DFT results

optB88-vdW//rev-vdW-DF2 gives MoOBr2 adsorbed on Mo(110) (remark: the same calculation in rev-vdW-DF2 missed its lab check on binding energies; some starts fell apart, so it may be short-lived) a harmonic free energy of adsorption at 10 Pa (200 °C) of -3.69 eV, a harmonic free energy of adsorption at 10 Pa (300 °C) of -3.40 eV and a harmonic free energy of adsorption at 10 Pa (400 °C) of -3.11 eV. LDA gives Ca/Ta co-substituted GaN in the layered hexagonal phase, kept flat, with cation-site fractions of 33.3% and 16.7%, respectively (zero external stress, random alloy modelled by one Ga24Ca16Ta8N48 SQS) (remark: not checked against measurements) an energy relative to the wurtzite phase of 93.2 meV per formula unit. HSE06-D3//r2SCAN+rVV10 gives SF6 adsorbate on a bare m-HfO2(-111) slab (molecularly adsorbed at 0.76 per nm²) (remark: not checked against measurements) an adsorption energy (negative if bound) of -0.39 eV. ωB97M-V//ωB97X-D3(BJ) gives gaseous SeO2Cl (name: chlorodioxoselenium) a O 2p share of the extra electron's orbital in the relaxed anion of 52 %, a Cl 3p share of the extra electron's orbital in the relaxed anion of 26 %, a Se 4p share of the extra electron's orbital in the relaxed anion of 9 %, a Se 4s share of the extra electron's orbital in the relaxed anion of 9 % and a root-mean-square radius of the extra electron's orbital in the relaxed anion of 1.9 Å. LAK on r2SCAN geometries gives an O atom (bonded to 3 In and 1 Zn; 2.80 Å from the defect) at interstitial H (charge -1; as H on metal; nearest metals In at 1.8 Å, In at 2.2 Å, Ga at 2.9 Å, In at 3.0 Å and Zn at 3.7 Å) in amorphous multicomponent oxide with In, Ga and Zn cations in a mole ratio of 3:1:1 (remark: such values missed their lab check; a learned potential made the glass; usually not the lowest form at this charge; includes a lasting rearrangement of the glass; the sign means little, as η is near 1) a quadrupole coupling C_Q of ¹⁷O of -2.02 MHz. r2SCAN gives an O atom (bonded to 1 In, 1 Ga and 1 Zn; 3.10 Å from the defect) at interstitial H (charge -1; as H on metal; nearest metals Ga at 1.6 Å, In at 2.0 Å, Ga at 2.9 Å, Ga at 3.1 Å and Ga at 3.1 Å) in amorphous InGaZnO4 with a low mass density of 5.24 g cm⁻³ (remark: not checked against measurements; a learned potential made the glass; usually not the lowest form at this charge; without the cell's charged background, about 0.2 eV higher per unit of positive charge; with the core hole its sign may differ) an initial-state O 1s binding-energy shift (relative to its element's mean in the defect-free film) of -0.10 eV and an initial-state O 1s binding-energy shift (relative to the same atom without the defect) of 0.06 eV. rev-vdW-DF2 gives the reaction Pt(MeCp)(CH3)* → Pt(CH3)* + (MeCp)* on Pt(111) a Pt-C distance in the transition state (breaking bond) of 2.49 Å, a magnitude of the transition state's imaginary frequency (rigid slab) of 90 cm-1, a net Bader charge on the adsorbate in the transition state of 0.17 e and a zero-point correction to the forward barrier of -0.05 eV. RPBE on r2SCAN geometries predicts that Ag substituted at the Ru position in non-crystalline Ru50Ta50 (averaged over sites) (remark: the same calculation in r2SCAN missed its lab check; a learned potential made the glass; only 1 site gave a value; sites were chosen for an easy hop of the host's atom) has an activation energy of the vacancy hop relative to Ru's own (barrier difference less binding) of -0.65 eV. optB88-vdW//r2SCAN+rVV10 gives the reaction Mo(CO)6 → Mo(CO)5* + CO at a full inhibitor layer of acetylacetone (enol) (bound by Hacac + NH2* → C5H7O2* + NH3; 3.4 per nm²), less one molecule per cell, on amorphous Si3N4 with 4.3 NH2 and 4.3 NH per nm² (1.16 nm² cell) (remark: not checked against measurements; its edge-sharing tetrahedra may be unusually reactive; one patch of a glass that a learned potential made; the slab has a lower form) a reaction energy (from the separated reactants to the adsorbed products) of 0.71 eV and a reaction energy (from the separated reactants to the separated products) of 0.87 eV. PBEsol on HSE06 geometries gives Mg replacing Al (MgAl) in wurtzite AlN (space group No. 186) (charge 0, spin 1/2, about C3v symmetry, nucleus: Al with 4 N at 1.89 to 1.90 Å, 4.24 Å from the atom with the most spin, mean of 6 alike) a quadrupole coupling eQVzz/h of ²⁷Al of 1.47 MHz and a net spin on the atom (in its Voronoi cell) of 0.001 electrons. DD-RSH-CAM predicts that K replacing Zr (KZr) in polar orthorhombic ZrO2 has a transition level above valence band (0/-1) of 1.83 eV, a transition level below conduction band (0/-1) of 4.63 eV, a transition level above valence band (-1/-3) of 2.30 eV and a transition level below conduction band (-1/-3) of 4.16 eV. RPBE on rescaled PBEsol geometries gives the (9 9 -2) free surface of W (space group No. 229) (unreconstructed (110) vicinal) (remark: not checked against measurements) a surface energy of 3.29 J/m². HSE06 gives a Co–Al defect pair (Co_i–Al_Si) in diamond cubic Si (charge 0, spin 1, about C3v symmetry, nucleus: Si with 3 Si at 2.35 Å, 1 Al at 2.47 Å and 1 Co at 2.70 Å, 2.7 Å from the atom with the most spin, mean of 3 alike) a net spin on the atom (in its Voronoi cell) of 0.001 electrons, a net s spin on the atom (in its PAW sphere) of 0.003 electrons, a net p spin on the atom (in its PAW sphere) of -0.002 electrons and a net d spin on the atom (in its PAW sphere) of 0.002 electrons. PBEsol on rescaled r2SCAN geometries gives an extra H atom in amorphous TaN (in one cell, at the highest saddle of the easiest endless path, with nearby atoms Ta 1.73, Ta 1.80, N 1.88 Å away, without zero-point energy) (remark: not checked against measurements; for H in metallic glasses such barriers are mostly above the measured ones; a learned potential made the glass) an activation energy of permeation (per atom, from H2 gas) of 0.76 eV and an activation energy of diffusion of 1.19 eV. optB88-vdW//rev-vdW-DF2 predicts that the step in which adsorbed CHCHCH2O and adsorbed O react to give adsorbed CCHCH2O and adsorbed OH on Co(0001) (remark: the same calculation in rev-vdW-DF2 missed its lab check) has an activation barrier from the separately adsorbed reactants of 1.03 eV. RPBE at r2SCAN's lattice gives a Li–C defect pair (Li_i–C_Si) in alpha-quartz SiO2 (charge 0, C1 symmetry, local vibrational mode: the 3rd highest of 3, in a phonon gap) (remark: its lab check passed, but had no case like this; may lie within the host's longitudinal optical band) a harmonic wavenumber of 860 cm-1.